First-principles data

| formula | symmetry | functional | remark | Si3N4–Ge3N4 mixing energy (Fd-3m endmembers as reference) [meV atom⁻¹] |
|---|---|---|---|---|
| rhombohedral Si3Ge3N8 | No. 166 | rev-vdW-DF2 | doubtful: it includes the strain energy of another functional's geometry | -25.12 |